PET-MAD-S 1.6 (machine-learned potential) predicts that GaAlPSb in P3m1 (on the lattice of GaAlAsSb) has a modulus of rigidity (Hill average) of 32.70 GPa, a Young's modulus (Voigt–Reuss–Hill average) of 79.60 GPa, a c$_{11}$ of 88.61 GPa, a c$_{12}$ of 26.88 GPa, a c$_{13}$ of 18.54 GPa and a c$_{33}$ of 118.9 GPa.
DFT-PBE gives Ag$_2$NiSn in Pmmn, #59 (at 10 GPa) a volume per atom of 16.0 Å^3/atom.
r2SCAN+rVV10 gives a sheet of Ge2SSe (+1% biaxial strain in its plane) a calculated direct band gap of 1.322 eV.
DFT-PBEsol gives B$_2$AsSb in P-4m2, #115 a c$_{33}$ of 232.4 GPa, a c$_{44}$ of 121.4 GPa, a Hill-averaged Poisson ratio of 0.167, an empirical-model Hv of 15.60 GPa, a longitudinal wave velocity of the polycrystalline aggregate of 6.673 km/s and a shear sound speed (polycrystalline) of 4.218 km/s.
DFT-PBE gives Cu$_3$S$_2$Se in P-6m2, #187 a D(E) averaged from about 0.4 eV below to about 0.4 eV above E$_F$ of 0.313 states/eV per atom.
DFT-r2SCAN predicts that ZnPtAgGa in F-43m, #216 (remark: doubtful: it includes the strain energy of another functional's geometry) has a ΔH$_f$ of -0.15 eV/atom.
DFT-PBE gives Zr$_3$Co$_8$Al in R3m, #160 (-3.6% uniaxial strain along [0001]) an average strain perpendicular to the loading direction of 1.201 %.
DFT-PBEsol predicts that Zn$_2$HfSnO$_6$ in P2$_1$/c, #14 has a volume per atom of 11.1 Å^3/atom.
DFT (LDA) gives ordered Hf$_{0.75}$Zr$_{0.25}$O$_2$ in P-4m2, #115 (+3% biaxial strain in the (100) plane, other dimensions held) a calculated band gap of 4.16 eV.
rigid-ion Morse (force field) predicts that Sn$_2$GeSiO$_8$ in Cmmm, #65 has a modulus of rigidity (Hill average) of 130.4 GPa, a Young's modulus (Voigt–Reuss–Hill average) of 333.9 GPa, a Hill-averaged Poisson ratio of 0.281, a longitudinal wave velocity of the polycrystalline aggregate of 8.284 km/s, a shear sound speed (polycrystalline) of 4.575 km/s and a Debye temperature from elastic constants of 696.4 K.
DFT-PBE predicts that LiBiZr$_2$O$_6$ in C2/m, #12 (remark: doubtful: it includes the strain energy of another functional's geometry) has a ΔH$_f$ of -2.47 eV/atom.
DFT-PBEsol predicts that ErNi4Ag in F-43m (-1% biaxial strain in the (001) plane) has a calculated band gap of 0.00 eV.
PBEsol+U predicts that an ultrathin sheet of NiV$_2$O$_6$ (+0.5% biaxial strain in its plane) (remark: doubtful) has a m$_h$* (harmonic average over directions) of 2.336 m₀.
DFT-PBE gives ordered In$_2$S$_{1.5}$Se$_{1.5}$ in R32, #155 (-3.6% biaxial strain in the (10-10) plane, other dimensions held) an average distance from each atom to its closest neighbor of 2.587 angstrom, a min. Se–1NN distance of 2.617 angstrom and a longest center-to-vertex distance in the Se coordination polyhedron of 2.820 angstrom.
MACE-MPA-0+D3(BJ) (machine-learned potential) predicts that CuPt-type In$_{0.5}$Ga$_{0.5}$P (+1.5% biaxial strain in the (0001) plane, other dimensions held) has a ΔE vs. the undeformed cell of 5.505 meV per atom and a direction-averaged in-plane stress σ$_{ip}$ (positive for tension) of 2.457 GPa.
DFT-r2SCAN gives Si$_5$C in I-4m2, #119 an a-axis lattice constant of 3.580 angstrom, a length of lattice vector c of 15.43 angstrom, a volumetric mass density of 2.559 g/cc, an average distance from each atom to its closest neighbor of 2.168 angstrom, a min. C–1NN distance of 2.050 angstrom and a longest center-to-vertex distance in the C coordination polyhedron of 2.050 angstrom.